Computed values

## amorphous ternary oxide containing indium and gallium in a mole ratio of 1 to 1, Ga atom (bonded to 4 O at 1.83 to 1.90 Å) (the lower in coupling of 2 such), defect-free, quenched sample 3
r²SCAN results
remark: such values missed their lab check; a learned potential made the glass; the sign means little, as η is near 1
C_Q (e²qQ/h) of ⁷¹Ga: -14.5 MHz
EFG asymmetry parameter η: 0.94

## vacuum-separated HfO2 (011) slab containing 8 cation planes and constructed from the non-centrosymmetric orthorhombic structure (space group Pca2_1), polar axis c, with 1 × (3 O replaced by 2 N) on each face per 37 Å² cell
HSE06 on r2SCAN+rVV10 geometries results
remark: not checked against measurements; the k-mesh can miss a band edge
ionization energy at the positive polar face: 4.78 eV
IP (P⁻ surface): 6.03 eV
electron affinity (positive polarization face): 1.58 eV
electron affinity of the negative polar surface: 2.83 eV
calculated band gap (counting any surface states): 3.2 eV

## amorphous ternary oxide containing gallium and zinc in a mole ratio of 1 to 1, O vacancy holding one H (charge 0; as H on metal; the missing O was bonded to 1 Ga and 3 Zn; nearest metals Ga at 1.9 Å, Zn at 2.4 Å, Zn at 2.6 Å, Ga at 2.8 Å and Zn at 2.9 Å)
r²SCAN results
remark: not checked against measurements; a learned potential made the glass; this form is never the stable one in HSE06
RMS field spread σ_B of the whole In, Ga and H EPR hyperfine pattern about its center of gravity: 2.5 mT
standard deviation σ of the entire In, Ga and H hyperfine pattern in ESR after removing the nucleus with the largest contribution: 1.2 mT
normalized participation ratio of the spin density (~160-atom cell): 0.050

## a free-standing (001) film of 8 cation layers cut from monoclinic (P21/c) ZrO2, with 2 H2O taken up on each face per 27 Å² cell
r2SCAN+rVV10 results
remark: not checked against measurements
vertical distance from cation layer 1 to cation layer 2, counted from the surface and averaged over the upper and lower faces: 2.638 Å
vertical distance from cation layer 2 to cation layer 3, counted from the surface and averaged over the upper and lower faces: 2.613 Å
vertical distance from cation layer 3 to cation layer 4, counted from the surface and averaged over the upper and lower faces: 2.613 Å
vertical distance from cation layer 4 to cation layer 5, counted from the surface and averaged over the upper and lower faces: 2.611 Å

## O vacancy near the Si(001)/SiO2 boundary (model no. 2), 0.2 Å into the amorphous SiO2 from interface 1
r²SCAN results
remark: one site in one model; shallow levels aren't counted
stable charge q for E_V ≤ E_F ≤ E_C of Si: 0.00 e

## cyclo[C(CH2)CHCHCHCH] adsorbed on Sc/Si-terminated ScSi(010) (axes c < a < b)
RPBE//rev-vdW-DF2 results
remark: the same calculation in rev-vdW-DF2 missed its lab check on binding energies
harmonic ΔG_ads at 200 °C, 10 Pa: -0.73 eV
harmonic ΔG_ads at 300 °C, 10 Pa: -0.45 eV
harmonic ΔG_ads at 400 °C, 10 Pa: -0.19 eV

## the reaction MoO(acac)2(OH)* + H* → MoO(acac)2* + H2O* on Mo(110), acac: acetylacetonate
optB88-vdW//rev-vdW-DF2 results
remark: this method puts whole depositions too far uphill
reaction energy at infinite separation of the adsorbed species: 0.66 eV

## clean (110) surface of In0.5Ga0.5P, reaction AsH3(g) → AsH2* + H* (dissociative adsorption; AsH2 goes to the Ga atom and H to the P atom) at two bonded surface atoms (bare Ga and bare P), 1.36 nm² cell
transition-state theory on RPBE//r2SCAN+rVV10 results
remark: r2SCAN+rVV10 missed its lab check on barriers; one random arrangement of the alloy
log10 of the gas-surface reaction rate in s⁻¹ per free site at a reactant gas pressure of 1 Torr and 400 °C: -4.5
log10 of the gas-surface reaction rate in s⁻¹ per free site at a reactant gas pressure of 1 Torr and 550 °C: -3.1
log10 of the gas-surface reaction rate in s⁻¹ per free site at a reactant gas pressure of 1 Torr and 700 °C: -2.1

## pristine TiN(100), reaction [C6H6N]* + Mo(C6H6)2 → [C6H6N]Mo(C6H6)* + C6H6 at a full inhibitor layer of aniline (bound by aniline → C6H6N* + ½ H2; 4.5 per nm²), 1.78 nm² cell, gas at 10 Pa
transition-state theory on r2SCAN+rVV10 results
remark: not checked against measurements; a structure isn't fully relaxed; from a constrained structure, not a true saddle; with estimated vibrations
log₁₀ of the Arrhenius prefactor for the surface reaction starting from the adsorbed state, in s⁻¹, at 250 °C: 12.7
log10 of the rate constant from the adsorbed state in s⁻¹ at 250 °C: -42.0

## reaction WO2Cl(g) → WOCl(g) + O(g)
PBE0-D3(BJ)//ωB97X-D3(BJ) results
remark: not checked against measurements
bond dissociation energy D_0: 6.93 eV

## RuH2(PF3)3* dissociation into RuH2(PF3)2* and PF3* on Ru(0001)
RPBE//rev-vdW-DF2 results
remark: this method puts whole depositions too far uphill; a ligand is bound by another atom than usual
reaction energy at infinite separation of the adsorbed species: -0.13 eV

## α-quartz SiO2 (P3_221, #154), complex formed by a magnesium-on-silicon substitution and a nitrogen-on-oxygen substitution, charge +1, spin 1, about C1 symmetry, nucleus: O with 1 N at 1.25 Å and 1 Si at 1.83 Å, 1.25 Å from the atom with the most spin
r2SCAN on HSE06 geometries results
remark: in a test radical the isotropic part was over 25% off the all-electron value
isotropic part of the ¹⁷O hyperfine tensor: -38.5 MHz
anisotropic part b of the ¹⁷O hyperfine interaction (A∥ = a_iso + 2b): 22.0 MHz

## non-crystalline In–Ga–Zn oxide with [In]:[Ga]:[Zn] = 1:3:6, Zn atom (bonded to 4 O; to 5 O without the defect; 3.12 Å from the defect) at an O vacancy holding one H (charge -1; as H on metal; the missing O was bonded to 1 In, 1 Ga and 1 Zn; nearest metals Ga at 2.1 Å, Zn at 2.3 Å, Zn at 3.1 Å, In at 3.4 Å and Zn at 3.5 Å)
r²SCAN results
remark: such values missed their lab check; a learned potential made the glass; it may ionize in a larger cell; metals trap two of the electrons, and in HSE06 such forms are almost never as stable as charge +1
⁶⁷Zn quadrupole coupling constant (C_Q): 18.4 MHz
EFG asymmetry parameter η: 0.30

## an adlayer of CHC on Si-terminated NiSi2(111), 1.15 nm² cell
r2SCAN+rVV10//rev-vdW-DF2 results
remark: not checked against measurements; the surface itself rearranges; at best metastable in rev-vdW-DF2; may be far too high, as forms that rebuild the surface were set aside
mean reaction energy per adsorbate for forming the adlayer from CH4(g) and H2(g), at 13.9 nm⁻²: 4.31 eV

## an SnS-type monolayer of GeSe, at +4% strain along the armchair axis with the other axis held, relaxed from a polar start
PBEsol with spin-orbit coupling results
remark: not checked against measurements
valence band maximum relative to the vacuum above (at 0.79 of the way from Γ to X): -4.521 eV
E_C − E_vac,top at 0.80 of the Γ→Y path: -3.538 eV

## the gas-phase dissociative ionization e⁻ + GaClI → GaCl + I⁺ + 2 e⁻
ωB97M-V//ωB97X-D3(BJ) results
remark: not checked against measurements
reaction threshold energy from thermochemistry at 0 K: 11.08 eV

## SiH2(SiH3)-Cl + OH⁻ (Si-Cl cleavage in water, cluster model of halogen-etched Si), 3 further explicit waters, etchant at 1 mol/L, direct path with no adduct
ωB97M-V/SMD//B3LYP-D4 results
remark: this method missed its lab check
ΔG_RC relative to isolated reactants (T = 25 °C): 28.9 kJ/mol
relative free energy of the product complex (PC) at 25 °C, with the sum of the isolated reactants set to zero: -86.9 kJ/mol

## S_Se in free-standing monolayer 1T-SnSe2
rev-vdW-DF2 results
remark: not checked against measurements
formation energy when neutral (from α-S and solid Se): -0.13 eV

## amorphous In-Ga-Zn oxide (In:Ga:Zn = 4:2:3), O atom (bonded to 2 In, 1 Ga and 1 Zn; 2.92 Å from the defect) at an O vacancy holding one H (charge -1; as H on metal; the missing O was bonded to 2 In and 2 Zn; nearest metals Zn at 1.8 Å, Zn at 1.9 Å, In at 2.1 Å, In at 2.5 Å and Zn at 3.6 Å)
HSE06 on r2SCAN geometries results
remark: such values missed their lab check; a learned potential made the glass; it may ionize in a larger cell; metals trap two of the electrons, and in HSE06 such forms are almost never as stable as charge +1
¹⁷O quadrupole coupling constant (C_Q): -2.37 MHz

## missing O atom near the interface of a Si4O5N2 film on Si(001), 3.4 Å into the amorphous Si4O5N2 from interface 2, at a site bonded to 2 Si
TASK results
remark: one site in one model; one charge is only metastable; the same calculation in HSE06 missed its lab check
trap energy E_T − E_V for the +2/+1 transition, referenced to the Si valence band: -0.37 eV
trap energy E_T − E_V for the +2/0 transition, referenced to the Si valence band: -0.98 eV
trap energy E_T − E_V for the +1/0 transition, referenced to the Si valence band: -1.60 eV

## pseudomorphic Pd on Fe(100)
r2SCAN+rVV10 results
remark: this method missed its lab check on wetting
binding energy per atom of the first monolayer relative to free atoms (positive = bound): 5.13 eV
overlayer-to-subsurface energy difference per atom, E_sub − E_surf, for the first ML capped by one substrate layer: 0.61 eV

## β-SiC, silicon monovacancy, 3C polytype, charge -1, spin 3/2, about Td symmetry, nucleus: Si with 4 C at 1.88 to 1.89 Å, 4.73 Å from the atom with the most spin, mean of 12 alike
PBEsol on HSE06 geometries results
spin density integrated over the atom's Voronoi cell: -0.001 electrons

## rearranged form of amorphous Al2O3 with OH, after adsorbing 0.9 HF per nm², removal of one surface atom as H2O(g), 1.11 nm² cell
HSE06//r2SCAN+rVV10 results
remark: not checked against measurements; a rebuilt layer, which a real surface needn't reach; an upper bound; one patch of a glass that a learned potential made
E_rem, lowest value among the sites found, any ligands sourced from the surface: 0.93 eV

## amorphous Ga-Zn oxide (Ga:Zn = 5:1), O atom (bonded to 2 Ga and 1 Zn at 1.85 to 2.02 Å), defect-free, quenched sample 1
r²SCAN results
remark: such values missed their lab check; a learned potential made the glass
¹⁷O quadrupole coupling constant (C_Q): 5.97 MHz
EFG asymmetry parameter η: 0.61